OFR2 gives CsHgScF₆ in P312, trigonal a calculated band gap of 3.45 eV.
MACE-MPA-0 (machine-learned potential) gives WFePt₆ in P4/mmm, tetragonal a bulk modulus B0 of 276 GPa.